| crystal | case | method | remark | polymorph energy of the bulk from which the slab was cut, measured from the monoclinic (P21/c) bulk [meV per cation] |
|---|---|---|---|---|
| vacuum-separated Hf$_{0.5}$Zr$_{0.5}$O$_{2}$ (111) slab containing 8 cation planes and constructed from the nonpolar orthorhombic structure (space group Pbcn) | clean slab, Hf and Zr on alternating planes, indexed to a 4.9 × 5.7 × 5.2 Å bulk cell | r²SCAN on r²SCAN+rVV10 geometries | not checked against measurements | 107.4 |